{"formula": "scandium vanadate", "sg": "C2/c", "case": "indium substituting for vanadium (In_V), 1 in 4", "xc": "r²SCAN", "remark": "doubtful: two programs disagree under PBEsol", "substitutional energy [eV]": 7.3}
{"formula": "β-W-type Nb3In", "case": "tungsten substituting for indium (W_In), 1 in 8", "xc": "GGA-PBEsol", "density of states N(E) averaged over approximately EF ± 0.4 eV [states/eV per atom]": 1.152}
{"formula": "KLiHgF6", "sg": "P312", "case": "(11-20) facet, 8.1 Å film", "xc": "HSE", "remark": "doubtful: the cells may differ in a second way, such as a distortion that only some of them made, so their differences needn't come from the stated change", "VBM depth below vacuum [eV]": 8.8}
{"formula": "PtAu3", "sg": "I4/mmm", "case": "(100) surface, 4.1 Å film", "xc": "LDA", "WF [eV]": 5.9}
{"formula": "KLiS", "sg": "P63/mmc", "case": "(11-20) surface, 8.3 Å film", "xc": "r²SCAN+D3(BJ)-ATM", "surface formation energy [J m⁻²]": 0.6}
{"formula": "W2TiMoSe8", "sg": "Pmm2", "case": "neutral tungsten interstitial (W_i), 24-atom cell, from the pure elements", "xc": "vdW-DF-cx", "remark": "doubtful: it includes the strain energy of another functional's geometry", "E_f [eV]": 2.9}
{"formula": "BaMg5Pt2", "sg": "Immm", "case": "(010) facet, 8.2 Å film", "xc": "LDA", "WF [eV]": 3.4}
{"formula": "U2SbN2", "sg": "I4/mmm", "case": "(101) facet, 3.6 Å film", "xc": "HSE", "calculated band gap [eV]": 0.0}
{"formula": "Hf2PdAu3", "sg": "P4mm", "case": "(110) surface, 9.9 Å film", "xc": "GGA-PBEsol", "WF [eV]": 4.6}
{"formula": "mercury selenide", "sg": "Pmmn", "case": "(100) facet, 8.7 Å film", "xc": "GGA-PBEsol", "VBM depth below vacuum [eV]": 5.5, "expt.": "HgSe (F-43m): ionisation energy = 5.8 eV (photoelectric threshold)"}
{"formula": "CoPtGe4", "sg": "R-3m", "case": "(11-20) surface, 8.1 Å film", "xc": "GGA-PBEsol", "surface formation energy [J m⁻²]": 1.1}
{"formula": "PbCd4Te5", "sg": "Imm2", "case": "(100) facet, 9.2 Å film", "xc": "LDA", "calculated lowest direct bandgap [eV]": 1.214}
{"formula": "Zn2SnSeS3", "sg": "Cm", "xc": "HSE", "atomic volume [Å³ per atom]": 23}
{"formula": "CsCuSe4", "sg": "P212121", "case": "neutral selenium-site vacancy (V_Se) (next to 2 Cu and 1 Se), 48-atom cell, from the pure elements", "xc": "r²SCAN", "E_f [eV]": 0.9}
{"formula": "W3MoS6Te2", "sg": "P3m1", "case": "neutral sulfur-site vacancy (V_S) (site 2 of 6), 36-atom cell, from the pure elements", "xc": "HSE06+D3(BJ)", "remark": "doubtful: it includes the strain energy of another functional's geometry", "E_f [eV]": 4.4}
{"formula": "Zn8S5SeTe2", "sg": "P3m1", "case": "neutral selenium antisite on the sulfur site (Se_S) (site 2 of 5), 48-atom cell", "xc": "r²SCAN", "calculated largest Eg near the Fermi energy [eV]": 0.807, "calculated E_gap (HOMO-LUMO) [eV]": 0.807}